{"compound": "amorphous phase of In-Ga-Zn-O with 1:4:1 cation stoichiometry", "system": "Ga atom (bonded to 4 O; to 5 O without the defect; 2.41 Å from the defect) at an O vacancy (charge 0; the missing O was bonded to 1 In and 3 Ga; nearest metals Ga at 1.5 Å, Ga at 2.0 Å, Ga at 2.4 Å, In at 2.5 Å and Ga at 3.2 Å)", "method": "HSE06 on r2SCAN geometries", "remark": "such values missed their lab check; a learned potential made the glass", "⁷¹Ga C_Q [MHz]": 19.1}
{"compound": "a-InGaO (In:Ga = 1:2)", "system": "Ga atom (bonded to 4 O; to 5 O without the defect; 3.50 Å from the defect) at an O vacancy (charge +2; the missing O was bonded to 2 In and 1 Ga; nearest metals In at 2.2 Å, In at 2.3 Å, Ga at 2.8 Å, Ga at 3.3 Å and Ga at 3.5 Å)", "method": "LAK on r2SCAN geometries", "remark": "such values missed their lab check; a learned potential made the glass; includes a lasting rearrangement of the glass", "⁷¹Ga C_Q [MHz]": 23.3}
{"compound": "a-GaZnO (Ga:Zn = 1:1)", "system": "Ga atom (bonded to 4 O; to 5 O without the defect; 2.37 Å from the defect) at an O vacancy holding one H (charge +1; as H on metal; the missing O was bonded to 3 Ga; nearest metals Ga at 1.9 Å, Ga at 2.4 Å, Ga at 2.8 Å, Zn at 2.9 Å and Zn at 3.4 Å)", "method": "LAK on r2SCAN geometries", "remark": "such values missed their lab check; a learned potential made the glass", "⁷¹Ga C_Q [MHz]": 41.1}
{"compound": "amorphous InGaZnO₄ (a-InGaZnO₄)", "system": "Ga atom (bonded to 4 O; 2.98 Å from the defect) at an O vacancy holding one H (charge -1; as H on metal; the missing O was bonded to 2 In and 2 Zn; nearest metals Zn at 1.8 Å, Zn at 2.0 Å, In at 2.1 Å, In at 2.6 Å and Zn at 3.8 Å)", "method": "r2SCAN meta-GGA", "remark": "such values missed their lab check; a learned potential made the glass; it may ionize in a larger cell; metals trap two of the electrons, and in HSE06 such forms are almost never as stable as charge +1", "⁷¹Ga C_Q [MHz]": -20.4, "EFG asymmetry parameter η": 0.55}
{"compound": "a-InGaO (In:Ga = 1:5)", "system": "Ga atom (bonded to 6 O; to 5 O without the defect; 2.62 Å from the defect) at interstitial H (charge +1; as a hydroxyl; nearest metals Ga at 2.3 Å, Ga at 2.5 Å, Ga at 2.6 Å, Ga at 3.0 Å and Ga at 3.2 Å)", "method": "HSE06 on r2SCAN geometries", "remark": "such values missed their lab check; a learned potential made the glass", "⁷¹Ga C_Q [MHz]": 15.6}
{"compound": "a-GaZnO (Ga:Zn = 5:1)", "system": "Ga atom (bonded to 5 O; 2.92 Å from the defect) at interstitial H (charge -1; as a hydroxyl; nearest metals Ga at 2.3 Å, Ga at 2.5 Å, Ga at 2.6 Å, Zn at 2.7 Å and Ga at 2.9 Å)", "method": "LAK on r2SCAN geometries", "remark": "such values missed their lab check; a learned potential made the glass; metals trap two of the electrons", "⁷¹Ga C_Q [MHz]": -13.4}
{"compound": "amorphous phase of In-Ga-Zn-O with 2:3:1 cation stoichiometry", "system": "Ga atom (bonded to 4 O; 3.92 Å from the defect) at interstitial H (charge -1; as a hydroxyl; nearest metals In at 2.6 Å, In at 2.7 Å, In at 2.7 Å, In at 2.8 Å and In at 2.9 Å)", "method": "HSE06 on r2SCAN geometries", "remark": "such values missed their lab check; a learned potential made the glass; it may ionize in a larger cell; metals trap two of the electrons, and in HSE06 such forms are almost never as stable as charge +1; includes a lasting rearrangement of the glass", "⁷¹Ga C_Q [MHz]": -13.0}
{"compound": "amorphous In-Ga-Zn oxide (In:Ga:Zn = 1:2:1)", "system": "Ga atom (neighbours O at 1.84, 1.85 and 1.86 Å; H at 1.62 Å; nearest metal Zn at 3.00 Å; 1.62 Å from the defect) at an O vacancy holding two H (charge +2; as one H on metal and a hydroxyl; the missing O was bonded to 2 Ga and 1 Zn; nearest metals Ga at 1.7 Å, Zn at 2.1 Å, Ga at 2.9 Å, Ga at 3.1 Å and Zn at 3.3 Å)", "method": "r2SCAN meta-GGA", "remark": "such values missed their lab check; a learned potential made the glass; includes a lasting rearrangement of the glass", "⁷¹Ga C_Q [MHz]": 11.9, "EFG asymmetry parameter η": 0.86}
{"compound": "amorphous phase of In-Ga-Zn-O with 1:1:2 cation stoichiometry", "system": "Ga atom (bonded to 4 O; 3.77 Å from the defect) at an O vacancy with one H 2.2 Å away (charge -1; as H on metal; the missing O was bonded to 2 Ga and 1 Zn; the metals nearest to the vacant site are Ga at 1.6 Å, Zn at 1.7 Å, Ga at 2.7 Å, Zn at 3.1 Å and Zn at 3.2 Å)", "method": "HSE06 on r2SCAN geometries", "remark": "such values missed their lab check; a learned potential made the glass; metals trap two of the electrons, and in HSE06 such forms are almost never as stable as charge +1; includes a lasting rearrangement of the glass", "⁷¹Ga C_Q [MHz]": 30.3}
{"compound": "a-InGaO (In:Ga = 1:1)", "system": "Ga atom (bonded to 4 O; 3.40 Å from the defect) at interstitial H (charge -1; as H on metal; nearest metals In at 1.8 Å, In at 2.2 Å, In at 2.5 Å, Ga at 3.0 Å and Ga at 3.2 Å)", "method": "HSE06 on r2SCAN geometries", "remark": "such values missed their lab check; a learned potential made the glass; usually not the lowest form at this charge", "⁷¹Ga C_Q [MHz]": 15.2}
{"compound": "amorphous Ga2O3", "system": "Ga atom (neighbours O at 1.83, 1.85, 1.86, 1.93 and 2.31 Å; nearest metal Ga at 2.94 Å; 1.93 Å from the defect) at an O vacancy (charge +2; the missing O was bonded to 3 Ga; nearest metals Ga at 1.9 Å, Ga at 2.2 Å, Ga at 2.9 Å, Ga at 3.0 Å and Ga at 3.2 Å)", "method": "HSE06 on r2SCAN geometries", "remark": "such values missed their lab check; a learned potential made the glass; includes a lasting rearrangement of the glass", "⁷¹Ga C_Q [MHz]": 19.7, "EFG asymmetry parameter η": 0.64}
{"compound": "a-GaZnO (Ga:Zn = 2:1)", "system": "Ga atom (bonded to 4 O; 3.91 Å from the defect) at an O vacancy (charge 0; the missing O was bonded to 3 Ga; nearest metals Ga at 1.3 Å, Ga at 1.8 Å, Ga at 2.9 Å, Zn at 3.4 Å and Ga at 3.5 Å)", "method": "HSE06 on r2SCAN geometries", "remark": "such values missed their lab check; a learned potential made the glass; includes a lasting rearrangement of the glass; the sign means little, as η is near 1", "⁷¹Ga C_Q [MHz]": 10.4}
{"compound": "amorphous phase of In-Ga-Zn-O with 1:3:2 cation stoichiometry", "system": "Ga atom (bonded to 4 O; 2.88 Å from the defect) at interstitial H (charge +1; as a hydroxyl; nearest metals Ga at 2.4 Å, In at 2.5 Å, In at 2.5 Å, Zn at 2.7 Å and Ga at 2.9 Å)", "method": "HSE06 on r2SCAN geometries", "remark": "such values missed their lab check; a learned potential made the glass", "⁷¹Ga C_Q [MHz]": -9.9}
{"compound": "amorphous phase of In-Ga-Zn-O with 4:1:1 cation stoichiometry", "system": "Ga atom (bonded to 4 O at 1.82 to 1.96 Å), defect-free, quenched sample 7", "method": "r2SCAN with semicore states", "remark": "such values missed their lab check; a learned potential made the glass; the sign means little, as η is near 1", "⁷¹Ga C_Q [MHz]": -21.7}
{"compound": "amorphous In-Ga-Zn oxide (In:Ga:Zn = 2:1:3)", "system": "Ga atom (bonded to 4 O; 2.90 Å from the defect) at interstitial H (charge +1; as a hydroxyl; nearest metals Zn at 2.4 Å, Zn at 2.5 Å, Zn at 2.6 Å, Ga at 2.9 Å and Zn at 3.2 Å)", "method": "LAK on r2SCAN geometries", "remark": "such values missed their lab check; a learned potential made the glass; includes a lasting rearrangement of the glass", "⁷¹Ga C_Q [MHz]": -6.2}
{"compound": "a-InGaO (In:Ga = 2:1)", "system": "Ga atom (bonded to 5 O at 1.84 to 2.09 Å), defect-free, quenched sample 4", "method": "LAK on r2SCAN geometries", "remark": "such values missed their lab check; a learned potential made the glass", "⁷¹Ga C_Q [MHz]": 23.3}